Calculated properties

crystal  space group  system  method  V/N [Å³/atom]
GeSiO$_4$  Cmmm  -  GGA-PBEsol  9
AlBN$_2$  P3m1  -  rev-vdW-DF2  8
Mg$_2$Sn$_3$O$_5$  R3m  -  SevenNet-0 (machine-learned potential)  17
TaWCo$_6$  P$\bar{6}$m2  AFM, alternating (0001) planes  GGA-PBE  12
Nd6Mn4Pt12Pd  I4/mmm  -  GGA-PBE  20
HfZrO4  I-4m2  -  GGA-PBEsol  14
LiAuSb  F-43m  +1.5% uniaxial strain along [110]  PET-MAD-S 1.6 (machine-learned potential)  22
InAl$_3$O$_6$  R3  -  MACE-MPA-0 (machine-learned potential)  10
Mg$_2$AuAg  Fm$\bar{3}$m  +1.5% equibiaxial strain in (111)  PET-OMAD-S (machine-learned potential)  18
RbNaLi2O2  Pmn21  +1.2% uniaxial strain along [001]  GGA-PBEsol  16
VSiC$_2$  P6$_3$mc  -1.5% [1$\bar{1}$00] uniaxial strain  r²SCAN  11
NbMoS$_2$Se$_2$  P3m1  -  LDA  19